| Formula | Theory | Remark | Energy of the surface-bond-breaking configuration relative to the lowest-energy intact configuration [eV] |
|---|---|---|---|
| Mo2 cluster on defective freestanding 1L-MoS2, with 1 of every 16 top-face S atoms missing | r²SCAN+rVV10 | this method missed its lab check; reactions weren't searched for, so a lower one may exist | -0.56 |